DFT results

compound  case  theory  ground-state Bader charge of Hf [e]  atoms-in-molecules (AIM) charge on Hf with the core vacancy present and its charge counted [e]  Bader electron gain ΔN of the adsorbate in response to core ionization (overestimates the transferred charge)
($\bar{1}$11)-oriented monoclinic HfO$_2$ after surface hydroxylation (2.3 × 10¹⁴ terminal and 2.3 × 10¹⁴ bridging OH groups/cm²)  Hf atom (bonded to 12 C) of intact adsorbed HfCp2Me2, coverage 0.76 per nm²  r2SCAN on r2SCAN+rVV10 geometries  2.11  1.97  0.12